Simulation summary

pristine Co(0001), ordered monolayer of the sulfonic acid C4H10O3S (R-SO3H → RSO3* + ½ H2, R = butyl), 4.76 molecules per square nanometre, with 1 in the computational cell / r²SCAN+rVV10 on rev-vdW-DF2 geometries (remark: not checked against measurements; uncertain by about 0.2 μB) / adsorption-induced change in the spin magnetic moment of the ferromagnetic slab 0.3 μB per molecule